Calculated properties

Bi2 Se2 Te1 in R-3m, no. 166 by r²SCAN+rVV10 → theoretical monolayer energy gap 1.47 eV, theoretical E<sub>g</sub>,dir (monolayer) 1.64 eV, theoretical single-layer band gap including spin-orbit interaction 0.50 eV
Eu1 H4 Mg1 in Cmc2<sub>1</sub>, no. 36, V<sub>H</sub><sup>×</sup> center, under H-rich growth conditions, 4a site at x = 0, y = 0.07, z = 0.6 by r2SCAN → formation enthalpy 1.0 eV